At the DD-PBE0 on HSE06 geometries level, Nb_Zr-Cl_O in baddeleyite (zirconium dioxide) (charge 0, spin 1, on the O site with 3 Zr at a mean 2.09 Å, about C1 symmetry, nucleus: Cl with 1 Nb at 2.36 Å, 2 Zr at 2.44 to 2.62 Å and 3 O at 2.65 to 2.71 Å, part of the defect, 2.36 Å from the atom with the most spin) (remark: the isotropic part lacks core polarization) shows a Fermi contact term for ³⁵Cl of -2.46 MHz and a b(³⁵Cl) (with A∥ = a + 2b) of -1.05 MHz.